Computed values

Sr2NiSn2 in C2/m / r2SCAN / interband ε2 (0.5 eV): 26 / interband ε2 (0.75 eV): 17 / interband ε2 (1 eV): 17 / interband ε2 (1.25 eV): 14 / interband ε2 (1.5 eV): 14 / interband ε2 (2 eV): 14